Calculated properties

According to revPBE, triclinic S₂Se₂SiSn (space group No. 1) (remark: doubtful: it includes the strain energy of another functional's geometry) has a ΔH_mix relative to SiSSe (P1) and SnSSe (P1) of -20.95 meV atom⁻¹.